First-principles data

1. TiO2 in Pnma: PBEsol (remark: without LO-TO splitting) top optical phonon 1006 cm⁻¹ [experimental value: TiO2 (rutile, P42/mnm): highest zone-centre phonon = 826 cm⁻¹ (Raman-active B2g mode)]
2. trigonal Nb₂Mo₂CO₃ in P3m1: vdW-DF density of states within about 0.2 eV of the Fermi level 0.528 states/eV per atom
3. trigonal In₃GaSe₃S in P3m1: PET-OMat-S+D3(BJ) (machine-learned potential) volume 27 Å³ per atom
4. hexagonal WMo₃N₄ in P6₃mc, ε_biax = +1% in the (0001) plane: r2SCAN volume 10 Å³ per atom
5. tetragonal Ti₂TaNi₂Al₁₁ in P4mm, ε_biax = +3% in the (100) plane: PBE density of states within about 0.4 eV of the Fermi level 0.431 states/eV per atom, energy relative to the unstrained cell 16.03 meV/atom, mean in-plane stress, positive in tension 5.589 GPa
6. orthorhombic In₃GaAsSb₃ in Pmm2: PBE energy of formation -0.1 eV per atom
7. RuVCN in P63mc: r2SCAN volume 10 Å³ per atom
8. tetragonal PbSrTa₂O₆ in P4/mmm, ε_biax = -0.75% in the (110) plane: PBEsol density of states within about 0.2 eV of the Fermi level 0.364 states/eV per atom, energy relative to the unstrained cell 1.227 meV/atom, mean in-plane stress, positive in tension -1.955 GPa